Calculated properties

Li2Na2TeSe(11-20) slab [R3m, rhombohedral], slab thickness = 7.1 Å / PBEsol+D3(BJ) (remark: doubtful: it includes the strain energy of another functional's geometry) / surface energy γ 0.49 J/m²
Pt3Pa(0001) slab [P63/mmc, hexagonal], slab thickness = 10.1 Å / MACE-MPA-0 (machine-learned potential) / surface energy γ 1.27 J/m²